First-principles data

BLYP gives Ag4Sn2Se5(10-11) (R-3m) (3.6 Å film) a DOS near EF (about ±0.2 eV) of 0.734 states/eV per atom.
DFT-LDA gives SrIr2As2(100) (I4/mmm) (8.1 Å film) a DOS near EF (about ±0.2 eV) of 0.309 states/eV per atom.